Computed values

| compound | space group | system | theory | remark | result |
|---|---|---|---|---|---|
| Na5LiS6 | Amm2 | -1.5% (001) biaxial strain | PET-OMat-S (machine-learned potential) | - | energy relative to the unstrained cell 1.592 meV/atom; mean in-plane stress, positive in tension -0.806 GPa |
| Zr2GeSiO8 | I-4 | +1% (100) biaxial strain | rigid-ion Morse (force field) | - | energy relative to the unstrained cell 2.751 meV/atom; mean in-plane stress, positive in tension 4.192 GPa |
| K3NaS2O8 | P-3m1 | +2.4% biaxial strain in the (10-10) plane | PET-OMAD-S (machine-learned potential) | - | energy relative to the unstrained cell 3.219 meV/atom; mean in-plane stress, positive in tension 1.380 GPa |
| InTeI | - | 2D form, uniaxially strained by +1.5% along a shortest lattice vector | SevenNet-l3i5+D3(BJ) (machine-learned potential) | - | energy relative to the unstrained cell 0.414 meV/atom; uniaxial stress, positive in tension 0.172 N/m |
| chalcopyrite silver aluminum diselenide | - | +3% (110) biaxial strain | PBE+D3(BJ) | - | energy relative to the unstrained cell 11.43 meV/atom; mean in-plane stress, positive in tension 2.491 GPa |
| spinel MgLu2S4 | - | +1.2% (001) biaxial strain | PET-OMat-S (machine-learned potential) | - | energy relative to the unstrained cell 1.602 meV/atom; mean in-plane stress, positive in tension 0.838 GPa |
| Li2BiNbO6 | R-3 | -0.5% (0001) biaxial strain | PET-MAD-S 1.6 (machine-learned potential) | - | energy relative to the unstrained cell 0.415 meV/atom; mean in-plane stress, positive in tension -1.184 GPa |
| TiSi3O8 | P3m1 | under uniaxial strain of +2.4% in the [1-100] direction, other dimensions fixed | PBEsol | doubtful | energy relative to the unstrained cell 5.644 meV/atom |
| cubic diamond (carbon) | - | +3% (001) biaxial strain | r²SCAN+D3(BJ)-ATM | - | energy relative to the unstrained cell 36.10 meV/atom; mean in-plane stress, positive in tension 32.52 GPa |
| Fe14CoNi | Cmmm | -1% biaxial strain in the (001) plane | SevenNet-0 (machine-learned potential) | - | energy relative to the unstrained cell 2.301 meV/atom; mean in-plane stress, positive in tension -3.189 GPa |
| inverse perovskite Ti3AlN | - | -1.5% [110] uniaxial strain | RPBE | - | energy relative to the unstrained cell 0.500 meV/atom; uniaxial stress, positive in tension -1.701 GPa |
| WMoS3Te | P3m1 | +1.5% [1-100]/[0001] shear strain | PET-OMat-S+D3(BJ) (machine-learned potential) | - | energy relative to the unstrained cell 0.224 meV/atom; shear stress 0.243 GPa |
| Ru3Ir | Imm2 | +1.6% (100) biaxial strain | CHGNet 0.3.0 (machine-learned potential) | - | energy relative to the unstrained cell 6.771 meV/atom; mean in-plane stress, positive in tension 4.655 GPa |
| CoNi3Si8 | Pmmm | +3.6% [001] uniaxial strain | MACE-MPA-0 (machine-learned potential) | - | energy relative to the unstrained cell 8.518 meV/atom; uniaxial stress, positive in tension 5.720 GPa |
| ordered In0.125Al0.875N | Cm | -0.8% [100] uniaxial strain | PET-OMat-S (machine-learned potential) | - | energy relative to the unstrained cell 0.630 meV/atom; uniaxial stress, positive in tension -2.257 GPa |
| ordered Hf0.5Ti0.5O2 | Pc | -0.5% (001) biaxial strain | PBE | - | energy relative to the unstrained cell 0.647 meV/atom; mean in-plane stress, positive in tension -1.638 GPa |
| ordered Mo0.25W0.75S2 | Imm2 | +1.2% [001] uniaxial strain | PBE+D3(BJ) | - | energy relative to the unstrained cell 1.710 meV/atom; uniaxial stress, positive in tension 2.725 GPa |
| ordered PbS0.5Se0.5 | - | 2D form, uniaxially strained by +1% along a shortest lattice vector | LDA | - | energy relative to the unstrained cell 0.645 meV/atom; uniaxial stress, positive in tension 0.419 N/m |
| Fe3NiB4 | Pmn21 | +0.75% (100) biaxial strain | SevenNet-0 (machine-learned potential) | - | energy relative to the unstrained cell 0.573 meV/atom; mean in-plane stress, positive in tension 1.543 GPa |
| K2TaNbO6 | P4/mmm | +1.2% [001] uniaxial strain | PBE | - | energy relative to the unstrained cell 2.109 meV/atom; uniaxial stress, positive in tension 4.207 GPa |
| HfO2 (hafnium dioxide) | P42/nmc | -1.5% (110) biaxial strain | revPBE | - | energy relative to the unstrained cell 6.878 meV/atom; mean in-plane stress, positive in tension -6.324 GPa |
| Sr3Ti2SnO9 | P4/mmm | +3% biaxial strain in the (001) plane | rigid-ion Morse (force field) | - | energy relative to the unstrained cell 18.03 meV/atom; mean in-plane stress, positive in tension 7.278 GPa |
| Ga4P3N | Cm | +2.4% biaxial (010) strain at constant perpendicular cell length | SevenNet-l3i5 (machine-learned potential) | - | energy relative to the unstrained cell 11.76 meV/atom; mean in-plane stress, positive in tension 4.054 GPa |
| wurtzite zinc(II) sulfide | - | -3.6% biaxial (11-20) strain at constant perpendicular cell length | Stillinger-Weber (force field) | - | energy relative to the unstrained cell 42.13 meV/atom; mean in-plane stress, positive in tension -12.23 GPa |